| crystal | symmetry | system | functional | energy of formation [eV] |
|---|---|---|---|---|
| NiIrY2 | P4/mmm | Ir_Y[0] center, vs. pure elements, 32 atoms/cell | DFT-PBEsol | 2.46 |